Within RPBE ΔSCF on r2SCAN+rVV10 geometries, an N atom (bonded to 4 W of the surface) of adsorbed atomic N on bare W(110) (coverage 0.88 per nm²) (remark: not checked against measurements) is found to have an E_B(N 1s) + Φ(adsorbate-free surface) − E_B(N 1s of N bonded to 3 H in gas-phase NH3) of -4.06 eV.

the intermediate in the aqueous cleavage of the Si-H bond of Si(SiH3)(CH3)(OH)-H (a cluster model of silicon with carbon) by HF2⁻ (3 further explicit waters, etchant at 1 mol/L, associative path; at this point: adduct) was studied in ωB97M-V/SMD//B3LYP-D4, where its Si–H(leaving group) Wiberg bond index equals 0.89, its intrinsic atomic orbital (IAO) charge on the Si center equals 1.11 e, its leaving H atom charge (IAO) equals -0.20 e and its Wiberg bond index (WBI) for the new Si-F bond equals 0.42.

Within transition-state theory on optB88-vdW//r2SCAN+rVV10, the reaction Hf(MeCp)2Me(OMe) → Hf(MeCp)2(OMe)* + Me* (Hf(MeCp)2Me(OMe) = methoxo(methyl)bis(methylcyclopentadienyl)hafnium) on amorphous TiO2 with 4.1 OH per nm² (1.46 nm² cell, gas at 10 Pa) (remark: r2SCAN+rVV10 missed its lab check on sticking probabilities; a lower path may exist; one patch of a glass that a learned potential made; the product can fall back, so it assumes a further step that takes 1 s; the saddle covers only part of the step; with estimated vibrations) is found to have a log10 of the net rate per site in s⁻¹ at 150 °C, for this reaction in the absence of competing ones of 0.0, a log10 of the net rate per site in s⁻¹ at 250 °C, for this reaction in the absence of competing ones of -3.0, a log10 of the net rate per site in s⁻¹ at 350 °C, for this reaction in the absence of competing ones of -5.4 and a log10 of the net rate per site in s⁻¹ at 450 °C, for this reaction in the absence of competing ones of -7.1.

Within harmonic transition-state theory on r2SCAN+rVV10//rev-vdW-DF2, IrH* → Ir* + H* on the Si-terminated IrSi(011) surface (b < a < c setting) (remark: the same calculation in rev-vdW-DF2 missed its lab check on barriers) is found to have a decadic logarithm of the forward rate coefficient in s⁻¹ at 200 °C of 4.0, a decadic logarithm of the forward rate coefficient in s⁻¹ at 300 °C of 5.5, a decadic logarithm of the forward rate coefficient in s⁻¹ at 400 °C of 6.6 and a log10 k_b (s⁻¹ per site, unit coverages) at 300 °C of 7.8.

a Pca2_1 ZrO2 (110) slab in vacuum (8 cation layers) (P ∥ c, 2 × (O → 2 F) per face, 37 Å² cell) was studied in r2SCAN+rVV10 (remark: not checked against measurements), where its bond length averaged over cation layer 1 as counted from each of the two surfaces equals 2.057 Å, its bond length averaged over cation layer 2 as counted from each of the two surfaces equals 2.127 Å, its bond length averaged over cation layer 3 as counted from each of the two surfaces equals 2.140 Å and its bond length averaged over cation layer 4 as counted from each of the two surfaces equals 2.141 Å.

Within RPBE ΔSCF on r2SCAN+rVV10 geometries, a Ru atom (in C8H10O2Ru; bonded to 6 C, and to Ti of the surface) of the adsorbed product of the step Ru(dmbd)(CO)3 → Ru(dmbd)(CO)2* + CO* (dmbd = 2,3-dimethylbutadiene) on bare (100) face of TiN (adsorption density 0.86 nm⁻²) (remark: its lab check passed, but had no case like this; its calibration, in a metal, may not carry over; the product may have lower forms; less sure for a transition metal in a compound) is found to have an E_B(Ru 3d5/2) (E_F = 0, calibrated to one experimental line) of 280.45 eV.

Within r2SCAN with HSE06 band edges, Pd on In's site in bixbyite In2O3 (Ia-3) (on the 8a site with 6 O neighbours at a mean 2.18 Å, with the pure elements as reservoirs) (remark: not checked against measurements) is found to have a ΔH_f (E_F = E_VBM + E_g/2) of 2.73 eV and a lowest-formation-energy charge state at midgap of 1 e.

MoCl5 on amorphous SiO2 with 4.1 Si-CH3 groups/nm² (molecular adsorption, coverage 0.69 nm⁻²) was studied in r2SCAN+rVV10 (remark: one small patch, and a learned potential made the glass), where its sum of the net atomic Bader charges over the adsorbate equals 0.00 e, its adsorption-induced vacuum level shift equals 0.27 eV and its modulus of the adsorbate's Hirshfeld-projected spin magnetic moment equals 1.00 Bohr magnetons.

Within r2SCAN, a carbon–carbon defect pair (C_O–C_O) in monoclinic HfO2 (P21/c) (charge 0, on the O site with 4 Hf at 2.14 to 2.25 Å and the O site with 3 Hf at 2.04 to 2.14 Å, atom: C with 1 C at 1.39 Å and 4 Hf at 2.14 to 2.49 Å, part of the defect) is found to have a ground-state Bader charge of C of -1.16 e.

oxygen vacancy in 3:1:2 amorphous In-Ga-Zn oxide (In:Ga:Zn cation ratio) (model 1 (168 atoms/cell), Fermi level at E_C, reservoir ½O2) was studied in HISS (remark: a learned potential made the glass; not checked against measurements), where its site-minimum formation energy, charge 0 equals 2.78 eV.

gaseous InH2(OEt)⁺ (doublet, cation of: ethoxodihydridoindium) was studied in ωB97X-D3(BJ), where its centre-to-ligand In–H distance equals 1.669 Å, its d(In–O) equals 2.254 Å, its angle H-In-H equals 161 deg and its angle subtended at In by H and O equals 100 deg.

Within rev-vdW-DF2, H loss from cyclic CCCHCHCHCH* to cyclic CCCCHCHCH* and adsorbed H on Al-terminated Al3Ti(110) (remark: this method missed its lab check) is found to have an activation barrier relative to the adsorbed reactant of 1.58 eV.

the transition state of the gas-phase oxidative addition RhCl3 + HCl → RhHCl4 (triplet path) was studied in ωB97X-D3(BJ), where its r_Cl–H (breaking bond) equals 1.78 Å, its Mayer bond order for the Cl-H bond being cleaved equals 0.30, its forming Rh–Cl bond length equals 2.26 Å, its BO_Mayer(Rh–Cl) of the forming bond equals 0.78, its forming Rh–H bond length equals 1.54 Å and its BO_Mayer(Rh–H) of the forming bond equals 0.67.

an antipolar Pbca Hf0.5Zr0.5O2 (211) slab in vacuum (3 cation layers) (indexing cell: 10.0 × 5.2 × 5.1 Å, cation order: alternating Hf/Zr planes, adsorbates: none) was studied in LDA on r2SCAN+rVV10 geometries (remark: not checked against measurements), where its γ_surf (mean of both faces) equals 1.49 J m⁻², its energy difference E − E_m (m: bulk monoclinic P21/c phase) equals 727.4 meV per cation, its ΔE_bulk of the parent phase relative to the m-phase (P21/c) equals 26.8 meV per cation and its absolute vacuum-level difference between the two surfaces equals 0.01 eV.

The reaction Si-CH3 + H2O → Si-OH + CH4 of one molecule with one Si-CH3 bond in Si27C18O45H54 model of porous organosilicate glass (SiCOH) with two methyls for every three silicon atoms (3 typical bonds, averaged) was studied in PBE0-D3(BJ) on r2SCAN+rVV10 geometries (remark: the same calculation in r2SCAN+rVV10 missed its lab check on reaction energies; the glass is a bond-switching model), where its ΔE_r (free gas + empty glass → reacted glass + free gaseous byproduct, < 0 if favorable) equals -1.03 eV.

Within r2SCAN, gallium-doped Si3Ge (P-4m2) containing 2.5×10²⁰ cm⁻³ of substitutional Ga_Ge (2.08% of that sublattice) (ordered alloy supercell, periodic charge-neutral doping, pristine r2SCAN lattice constants, SOC not included) (remark: the same calculation in HSE06 missed its lab check) is found to have a calculated host band gap change from the same number of free holes alone (jellium countercharge, no dopant atoms) of 0.005 eV, a hole effective mass from the plasma frequency (undoped host in jellium, same p) of 0.317 m_e and an unscreened plasma energy of the undoped host at the same hole concentration with a jellium background of 1.04 eV.

Within PBEsol on HSE06 geometries, a ruthenium interstitial (Ru_i) in c-Si (charge 0, spin 1, about Td symmetry, nucleus: Si with 4 Si at 2.35 to 2.39 Å and 1 Ru at 2.74 Å, 2.74 Å from the atom with the most spin, mean of 6 alike) (remark: the isotropic part lacks core polarization) is found to have a Si-29 contact hyperfine constant of 1.24 MHz and a ²⁹Si anisotropic HFCC A_aniso (A∥ = A_iso + 2A_aniso) of 0.60 MHz.

Within HSE06 ΔSCF on r2SCAN geometries, an In atom (with a share of the trapped electrons; neighbours O at 2.11, 2.14, 2.32 and 2.47 Å; nearest metal Ga at 2.64 Å; 1.71 Å from the defect) at an O vacancy (charge 0; the missing O was bonded to 1 In and 2 Ga; nearest metals Ga at 1.6 Å, In at 1.7 Å, Ga at 2.5 Å, Zn at 3.0 Å and Ga at 3.5 Å) in low-density a-InGaZnO4 model with ρ = 5.53 g·cm⁻³ (remark: not checked against measurements; a learned potential made the glass) is found to have a ΔBE(In 3d) relative to the In mean in the defect-free film of -0.23 eV.

Within r2SCAN + harmonic transition-state theory, an O vacancy near the interface of monoclinic HfO2(001) on amorphous SiO2 (2.5 Å into the monoclinic HfO2 from interface 1, total charge +1, reaction: H in the O vacancy → the vacancy + H on a nearby anion) (remark: one path at one site in one model; only H's modes are counted; no tunnelling; not checked against measurements) is found to have a KIE (k_H/k_D) of the forward reaction at 125 °C of 1.1, a KIE (k_H/k_D) of the forward reaction at 400 °C of 1.2, a kinetic isotope effect on the reverse rate constant, k_H/k_D, at 125 °C of 2.9 and a kinetic isotope effect on the reverse rate constant, k_H/k_D, at 400 °C of 2.1.

P on Cu's site in Cu2O (Pn-3m) was studied in r2SCAN, where its number of unpaired spins in charge state +2 equals 0.0, its number of unpaired spins in charge state +1 equals 1, its number of unpaired spins in charge state -1 equals 1, its number of unpaired spins in charge state -2 equals 0.0, its P site-projected magnetic moment inside the PAW augmentation sphere, defect charge +1 equals 0.13 Bohr magnetons and its P site-projected magnetic moment inside the PAW augmentation sphere, defect charge -1 equals 0.07 Bohr magnetons.

the aqueous oxidation of the Si-Si bond of Si(OH)3-SiH3 (a cluster model of silicon) by H2O2 (2 further explicit waters, etchant at 1 mol/L, multistep oxidation) was studied in ωB97M-V/SMD//B3LYP-D4 (remark: this method missed its lab check; in ωB97M-V/SMD it lies below a neighboring minimum, so is no barrier from that side), where its ΔG_TS1 vs. isolated reactants (Si–O bond making plus 2 H transfers, T = 25 °C) equals 77.7 kJ mol⁻¹ and its Gibbs free energy of the second transition state (H transfer) relative to the separated reactants at 25 °C equals 76.8 kJ mol⁻¹.

gaseous AlCl2(dmae) (name: dichloro(2-dimethylaminoethoxo)aluminium) was studied in ωB97M-V//ωB97X-D3(BJ), where its O 2p contribution to the hole orbital after ionisation without geometry relaxation equals 64 %, its Cl 3p contribution to the hole orbital after ionisation without geometry relaxation equals 15 %, its H 1s contribution to the hole orbital after ionisation without geometry relaxation equals 13 %, its C 2p contribution to the hole orbital after ionisation without geometry relaxation equals 5 % and its hole-orbital RMS radius (vertical ionisation) equals 1.8 Å.

the gas-phase ion-pair formation e⁻ + SeH(NMe2) → SeH⁻ + NMe2⁺ + e⁻ was studied in r2SCAN-D4//ωB97X-D3(BJ) (remark: not checked against measurements; a ground state's spin is unsure; the ion is taken intact, though it has a lower isomer), where its 0 K thermochemical threshold energy equals 8.31 eV.

Within optB88-vdW//r2SCAN+rVV10, the reaction Mo(NtBu)2(NMe2)2 → Mo(NtBu)(NMe2)2* + NtBu* (Mo(NtBu)2(NMe2)2 = bis(tert-butylimido)bis(dimethylamido)molybdenum) at a full inhibitor layer of aniline (bound by aniline → C6H6N* + ½ H2; 2.6 per nm²) on bare (110) face of molybdenum (1.54 nm² periodic slab model) (remark: not checked against measurements; from a constrained structure, not a true saddle; its electronic state is in doubt) is found to have a TS energy relative to separated reactants of 6.22 eV, a surface reaction barrier starting from the adsorbed state of 7.31 eV and a TS energy on the inhibited surface relative to that on the uninhibited surface, each at its best site of 10.44 eV.